| compound | space group | case | method | remark | result |
|---|---|---|---|---|---|
| Mo | Im-3m | Ti on Mo's site at the 1/2⟨111⟩ edge dislocation, Burgers vector 1/2⟨111⟩, line along ⟨112⟩, glide plane (110), one defect per 7.7 Å of line | DFT-PBEsol | - | distance between Ti and its closest neighboring atom in the bulk 2.72 Å; Löwdin partial charge of Ti in bulk material 0.28 e |
| cubic diamond (carbon) | - | substitutional Pb impurity | DD-RSH-CAM | - | most positive stable charge 1 e; lowest stable charge state 0.00 e |
| CH3OH(ads) → CH3O(ads) + H(ads) on RhAl(110) with mixed Al/Rh termination | - | - | RPBE//rev-vdW-DF2 | - | forward activation barrier from the adsorbed reactant 0.59 eV; transition-state energy referenced to the vapor-phase reactant 0.42 eV |
| amorphous InGaZnO4 of low density (5.24 g/cm³) | - | In atom (bonded to 5 O; to 6 O without the defect; 3.94 Å from the defect) at an O vacancy holding one H (charge -1; as H on metal; the missing O was bonded to 1 Ga and 2 Zn; nearest metals Zn at 1.6 Å, Ga at 1.7 Å, Zn at 2.1 Å, Zn at 2.8 Å and Zn at 3.7 Å) | DFT-r2SCAN | such values missed their lab check, which had only other elements; a learned potential made the glass; it may ionize in a larger cell; metals trap two of the electrons, and in HSE06 such forms are almost never as stable as charge +1; the sign means little, as η is near 1 | ¹¹⁵In quadrupole coupling C_Q (eQV_zz/h) 321 MHz; EFG asymmetry parameter η 0.97 |
| SiH2 on Si(100)(2×1) with a single OH and a single H on each dimer, the OH groups aligned on one side of the row | - | associative (non-dissociative) adsorption at 0.85 nm⁻² | r2SCAN+rVV10 | at best metastable, as a reacted form is lower in r2SCAN+rVV10 | Q_Bader(adsorbate), net 0.16 e; change in vacuum level on adsorption 0.51 eV |
| (001) slab of Hf0.5Zr0.5O2 in the monoclinic P21/c phase between shorted W(110) capacitor plates | - | 8 cation planes thick, ordered alloy, clamped to the polar phase's lattice, twofold axis a along the polar phase's long axis, bcc W strained to fit the film, abrupt single-domain model | PBEsol on r2SCAN+rVV10 geometries | not checked against measurements | magnitude of E_⊥ in the film 0.0 MV/cm |
| Σ67 (972)[-111] symmetric tilt grain boundary in fcc Cu | - | - | PBEsol + Landauer transport | the same calculation in r2SCAN missed its lab check | specific resistance 0.129 fΩ m²; mean reflection coefficient for electrons 13.0 %; conductance per area from the Landauer formula 1.011 ×10¹⁵ S/m² |
| decomposition of adsorbed RhCl(CO) to adsorbed RhCl and adsorbed CO on Rh(111) with 6.0 preadsorbed N atoms per nm² | - | in-plane cell area 1.01 nm² | optB88-vdW//rev-vdW-DF2 | the same calculation in rev-vdW-DF2 missed its lab check on clean surfaces' barriers; the layer has a lower arrangement that the search missed; the barrier may be too high, as the path starts above the reactants' lowest state; the layer rearranges into a higher form than its reference, and a lower one may exist | forward activation barrier from the adsorbed reactant 0.80 eV; reverse activation energy relative to the separately adsorbed products 0.85 eV; difference in gas-referenced transition-state energy between the covered and clean surfaces (covered − clean) 0.95 eV |